First-principles data

According to HSE06, SrLaNiTaO6 (Cm) has a computed energy gap of 3.9 eV.
At the HSE06 level, Ba2YbInSe5 (Cmc21) shows a computed energy gap of 1.5 eV.
According to HSE06, K2SiCl6 (Fm-3m) has a computed energy gap of 4.3 eV.
According to r²SCAN, AgGa2LaNi (P4/nmm) has a computed energy gap of 0.0 eV.